bare Mo(110), reaction Ru(EtCp)2 → C14H17Ru* + H* (by C-H scission; Ru(EtCp)2 = bis(ethylcyclopentadienyl)ruthenium) at a full inhibitor layer of trimethoxy(propyl)silane (bound by Si(nPr)(OMe)3 → SiC5H13O2* + CH2O* + ½ H2; 2.0 per nm²), 1.54 nm² cell / optB88-vdW//r²SCAN+rVV10 (remark: not checked against measurements) / energy of the adsorbed products relative to the separated reactants -0.52 eV